Computed values

Cr2Ni6Ir (Fmmm); r²SCAN; mean Bader basin volume (Cr) 9.7 Å³; mean Bader basin volume (Ni) 11.1 Å³; mean Bader basin volume (Ir) 16.6 Å³
AgAu₃Zn (P1̄, no. 2); r²SCAN; states at Fermi level with spin-orbit coupling 0.26 per eV per atom
Ta₂AuZn (P4mm, no. 99); r²SCAN; unscreened plasma energy of free electrons 5.67 eV; least unscreened plasma energy over polarisations 5.01 eV; lowest plasmon 17.17 eV; plasmonic quality −ε1/ε2 at 633 nm 0.21; sunlight absorbed by an opaque piece 37 %; daylight through a 10 nm film 22 %
La₃MnCo₈ (R3m, no. 160); r²SCAN; density 8.22 g/cm³
TlIn₄S₅Br (P2₁/m, no. 11); r²SCAN; mean Bader basin volume (Tl) 29.6 Å³; mean Bader basin volume (In) 18.4 Å³; mean Bader basin volume (S) 28.1 Å³; mean Bader basin volume (Br) 31.1 Å³
ZrV₄Mn₅ (P4/mmm, no. 123); r²SCAN; interband ε2 (3 eV) 22; interband ε2 (5 eV) 9.6
BaRh6Bi4 (P-6m2); r²SCAN; nearest neighbours (Rh–Bi) 2.70 Å; nearest neighbours (Ba–Bi) 3.36 Å
C₂H₄Ba₂F₂O₆S₂ (P2₁/c, no. 14); r2SCAN+rVV10; electrons per atom (filled shells, Ba 5p) 5.9; band centre from the valence band top (filled shells, Ba 5p) -9.60 eV; electrons per atom (filled shells, H 1s) 0.7; band centre from the valence band top (filled shells, H 1s) -4.81 eV; electrons per atom (filled shells, C 2p) 3.3; band centre from the valence band top (filled shells, C 2p) -4.29 eV
ThCu₄Si₃ (P4/mmm, no. 123); r²SCAN; colour CIELAB (L*) 76; colour CIELAB (a*) 0.00; colour CIELAB (b*) -4; colour CIELAB (C*) 5
Li₂ZnGeF₆ (R3, no. 146); r²SCAN; electron mass (in the ab plane) 0.84 m_e; electron mass (along c) 0.97 m_e
Hf₂V₃Cr (R3̄m, no. 166); r²SCAN; interband ε2 (0.5 eV) 78; interband ε2 (0.75 eV) 40; interband ε2 (1 eV) 27; interband ε2 (1.25 eV) 26; interband ε2 (1.5 eV) 33; interband ε2 (2 eV) 35
RbInGeTe₃ (Cmcm, no. 63); r2SCAN+rVV10; nearest neighbours (In–Te) 2.74 Å; nearest neighbours (Ge–Te) 3.05 Å; nearest neighbours (Rb–Te) 3.71 Å
LaRhIr₂ (R3̄m, no. 166); r²SCAN; bulk modulus 189 GPa
Ag₅SeF₄ (I4/m, no. 87); r²SCAN; unscreened plasma energy of free electrons 1.90 eV; least unscreened plasma energy over polarisations 1.32 eV; lowest plasmon 1.11 eV; width of clear window above plasmon 0.09 eV; sunlight absorbed by an opaque piece 77 %; daylight through a 10 nm film 80 %
HoAgTe₂ (P4̄2₁m, no. 113); r2SCAN+rVV10 (remark: 4f levels left out); energy above hull 0.0 meV/atom; density 7.62 g/cm³; formation energy with spin-orbit coupling -1.056 eV/atom [expt.: HoAgTe2 (trigonal, CuScS2 type, P3m1): density = 7.8 g/cm³ (X-ray)]
Cs₄AgI₃ (Cmmm, no. 65); r2SCAN+rVV10; energy above hull 94 meV/atom; cohesive energy 2.59 eV/atom; density 3.81 g/cm³; formation energy with spin-orbit coupling -1.247 eV/atom